DFT results

compound & symmetry & method & average electron effective mass [m0] \\
\hline
CdCrPuO$_{6}$ & P$\bar{3}$1c, no. 163 & r²SCAN & 9.50 \\
Li$_{2}$In$_{2}$Te$_{3}$S & C2, no. 5 & r²SCAN+rVV10 & 0.28 \\